DFT results

Mo2BC [Cmcm] by r²SCAN -> atomic volume 10.3 Å³ per atom
CsAuGa2Al4 [P4/mmm] by r2SCAN+rVV10 -> atomic volume 21.2 Å³ per atom